{"compound": "shorted metal-ferroelectric-metal structure of Pca2_1 Hf₀.₅Zr₀.₅O₂(001) with Ti-terminated TiN(111) as top and bottom electrodes", "system": "8 cation planes thick, ordered alloy, rock-salt TiN strained to fit the film, abrupt single-domain model, polarization counted from cubic fluorite, with Y in place of all the outermost cations and 1/2 O removed for each outermost cation at its top interface, polarized away from the top interface, planes counted from the interface that the polarization points away from", "method": "r2SCAN+rVV10", "remark": "not checked against measurements; the film became distorted at an interface", "layer-projected DOS at the Fermi energy, cation layer 7 [per eV per cation]": 0.042, "layer-projected DOS at the Fermi energy, cation layer 8 [per eV per cation]": 0.31}
{"compound": "wurtzite Al₀.₆₇Sc₀.₃₃N(0001) film sandwiched between two Al(111) electrodes under short-circuit boundary conditions", "system": "8 cation planes thick, ordered alloy with zigzag chains of the rarer cation, fcc Al strained to fit the film, abrupt single-domain model, polarized from bottom to top, with one N vacancy in the layer of cation plane 7 from the bottom, one per 55 Å², neutral cell, planes counted from the interface that the polarization points away from", "method": "r2SCAN+rVV10", "remark": "not checked against measurements; an electrode reconstructed", "layer-projected DOS at the Fermi energy, cation layer 7 [per eV per cation]": 0.011, "layer-projected DOS at the Fermi energy, cation layer 8 [per eV per cation]": 0.064}
{"compound": "shorted metal-ferroelectric-metal structure of Pca2_1 Hf₀.₅Zr₀.₅O₂(001) with Ta-terminated TaC(111) as top and bottom electrodes", "system": "8 cation planes thick, ordered alloy, rock-salt TaC strained to fit the film, abrupt single-domain model, polarization counted from cubic fluorite, polarized from bottom to top, with one O moved from the film's outermost layer into the electrode at the top interface, one per 79 Å², neutral cell, planes counted from the interface that the polarization points away from", "method": "r2SCAN+rVV10", "remark": "not checked against measurements; an electrode reconstructed; the defect may be spread over several sites", "layer-projected DOS at the Fermi energy, cation layer 7 [per eV per cation]": 0.0050, "layer-projected DOS at the Fermi energy, cation layer 8 [per eV per cation]": 0.11}
{"compound": "a shorted capacitor of polar (Pca21) Hf0.5Zr0.5O2 (001) between Mo(110) electrodes", "system": "8 cation planes thick, ordered alloy, bcc Mo strained to fit the film, abrupt single-domain model, polarization counted from cubic fluorite, with Al in place of the metal of the electrode's first plane at its top interface, polarized away from the top interface, planes counted from the interface that the polarization points away from", "method": "r2SCAN+rVV10", "remark": "not checked against measurements; an electrode reconstructed", "layer-projected DOS at the Fermi energy, cation layer 7 [per eV per cation]": 0.0080, "layer-projected DOS at the Fermi energy, cation layer 8 [per eV per cation]": 0.16}
{"compound": "a shorted capacitor of tetragonal (P4mm) KNbO3 (001) between LaO-ended LaNiO3(001) electrodes", "system": "17 cation planes thick, ending in NbO2, cubic perovskite LaNiO3 strained to fit the film, started as one domain, polarity named as it started, planes counted from the interface that the polarization points away from", "method": "r2SCAN+rVV10", "remark": "not checked against measurements; the film split into two opposed domains, so its polarization and field are only means", "layer-projected DOS at the Fermi energy, cation layer 7 [per eV per cation]": 0.30, "layer-projected DOS at the Fermi energy, cation layer 8 [per eV per cation]": 0.0055, "layer-projected DOS at the Fermi energy, cation layer 9 [per eV per cation]": 0.57, "layer-projected DOS at the Fermi energy, cation layer 10 [per eV per cation]": 0.0096, "layer-projected DOS at the Fermi energy, cation layer 11 [per eV per cation]": 0.86, "layer-projected DOS at the Fermi energy, cation layer 12 [per eV per cation]": 0.011}
{"compound": "CoSi₂(001)/Pca2_1-Hf₀.₅Zr₀.₅O₂(001)/CoSi₂(001) junction in short circuit with Si termination of both electrodes", "system": "8 cation planes thick, ordered alloy, fluorite-type CoSi2 strained to fit the film, abrupt single-domain model, polarization counted from cubic fluorite, with 1/2 O removed and 1/2 F added for each outermost cation at its top interface, polarized toward the top interface, planes counted from the interface that the polarization points away from", "method": "r2SCAN+rVV10", "remark": "not checked against measurements; the electrode is strained by up to 5.1%", "layer-projected DOS at the Fermi energy, cation layer 7 [per eV per cation]": 0.0045, "layer-projected DOS at the Fermi energy, cation layer 8 [per eV per cation]": 0.12}
{"compound": "shorted metal-ferroelectric-metal structure of Pca2_1 Hf₀.₅Zr₀.₅O₂(001) with O-terminated IrO₂(100) as top and bottom electrodes", "system": "8 cation planes thick, ordered alloy, rutile IrO2 strained to fit the film, abrupt single-domain model, polarization counted from cubic fluorite, with 1/2 O removed for each outermost cation at its top interface, polarized away from the top interface, planes counted from the interface that the polarization points away from", "method": "r2SCAN+rVV10", "remark": "not checked against measurements", "layer-projected DOS at the Fermi energy, cation layer 7 [per eV per cation]": 0.0026, "layer-projected DOS at the Fermi energy, cation layer 8 [per eV per cation]": 0.043}
{"compound": "orthorhombic (Pca2_1) HfO₂(001) ferroelectric capacitor with W(110) electrodes at zero bias", "system": "8 cation planes thick, bcc W strained to fit the film, abrupt single-domain model, polarization counted from cubic fluorite, with 1 O removed for each outermost cation at its top interface, polarized toward the top interface, planes counted from the interface that the polarization points away from", "method": "r2SCAN+rVV10", "remark": "not checked against measurements", "layer-projected DOS at the Fermi energy, cation layer 7 [per eV per cation]": 0.050, "layer-projected DOS at the Fermi energy, cation layer 8 [per eV per cation]": 0.41}